DFT results

Crystal  System  Functional  Remark  Substitutional impurity formation energy (μ_N set by gaseous NH3 minus 3/2 H2, μ_Al by bulk solid Al) [eV]
one N-for-Al substitution 5.8 Å deep in RuAl(100) with Al termination  N relaxes off the site  BEEF-vdW on rescaled rev-vdW-DF2 geometries  the same calculation in rev-vdW-DF2 missed its lab check on pure metals  4.84